{"compound": "neutral complex [NbO(C2H3O2)(C2H4O2)(OH)2(H2O)] in water", "system": "distorted octahedral, singlet, ligand bound by 2 carboxyl O, protonated at carboxyl O; ligand, in any protonation state: acetate", "method": "ωB97M-V/SMD//B3LYP-D4 with no outer waters", "Nb charge in Knizia's intrinsic atomic orbital scheme [e]": 1.81, "C2H4O2 ligand group charge from intrinsic atomic orbital analysis [e]": 0.07, "C2H3O2 ligand group charge from intrinsic atomic orbital analysis [e]": -0.52, "IAO partial charge on the oxo oxygen [e]": -0.66, "aqua ligand charge (IAO) [e]": 0.12, "average intrinsic atomic orbital (IAO) charge per OH ligand [e]": -0.41}